Compound	Symmetry	Theory	Remark	Mixing energy relative to In2Ga3P3Se3 and In2Ga3P3Te3 in the Pmm2 structure [meV/atom]
orthorhombic In2Ga3P3Te2Se	No. 25	DFT-HSE06	doubtful: it includes the strain energy of another functional's geometry	8.261